vacancy-ordered double perovskite Rb2PtBr6 in Fm-3m, #225, gap: HSE06, wavelength: 589, thickness: 500
functional: r2SCAN+rVV10 with independent particles and HSE06's gap, at long wavelengths
n(0) (IPA): 2.11
Δn(ω→0) in the IPA: 0.000